W₃CrP₈ (Cm, monoclinic) by r2SCAN meta-GGA → W 5d contribution to N(E_F) in states per eV per W atom 0.29, Cr 3d contribution to N(E_F) in states per eV per Cr atom 0.46, P 3p contribution to N(E_F) in states per eV per P atom 0.075
Ce₆WO₁₂ (R3̄, rhombohedral) by r²SCAN+U → Ce 5d contribution to N(E_F) in states per eV per Ce atom 0.019, Ce 4f contribution to N(E_F) in states per eV per Ce atom 2.93, W 5d contribution to N(E_F) in states per eV per W atom 0.16, O 2p contribution to N(E_F) in states per eV per O atom 0.031